HfTiPd₄Al₂ [P6̄m2] | HISS | density of states within about 0.2 eV of the Fermi energy: 0.420 states/eV per atom
K2N2Cl [C2/m], (010) surface, 6.3 Å film | HSE06 (remark: doubtful: it includes the strain energy of another functional's geometry) | γ_surf: 0.2 J/m2
RuRh₂Ga₃(101̄0) surface [P3̄m1], film 3.7 angstroms in thickness | GGA-PBEsol | vacuum work function: 4.8 eV
RhCo₂Ni(112̄0) surface [P3m1], film 5.1 angstroms in thickness | HSE06 | computed E_gap: 0.0 eV
NbSe2I2, neutral Se vacancy (site 1 of 2) in a sheet, 30-atom cell | HSE12 (remark: doubtful) | VBM depth below vacuum: 6.1 eV
GaS [R3̄m], silicon substituting for sulfur, 1/14 substitution | rVV10 | ΔE_sub: 3.1 eV
Cu2HgSnSTe3 [Cm], Cd substituting for Hg, 1 in 4 | r²SCAN | density of states within about 0.4 eV of the Fermi energy: 0.127 states/eV per atom
MnPdTe2 [R3m], sheet, 3 layers | HSE06 (remark: doubtful) | vacuum work function: 5.2 eV